DFT results

r2SCAN+SOC run on SnZrF6 (Fm-3m), negative charge carriers (e⁻) finished: Seebeck coefficient at room temperature and a carrier concentration of 1e+18 cm⁻³ = -650 μV K⁻¹, Seebeck coefficient at room temperature and a carrier concentration of 1e+19 cm⁻³ = -452 μV K⁻¹, Seebeck coefficient at room temperature and a carrier concentration of 1e+20 cm⁻³ = -259 μV K⁻¹, Seebeck coefficient at room temperature and a carrier concentration of 1e+21 cm⁻³ = -98 μV K⁻¹
r2SCAN+U run on Co3NiF8 (P1) finished: heat capacity per unit mass at constant volume and 298 K = 0.664 J/g·K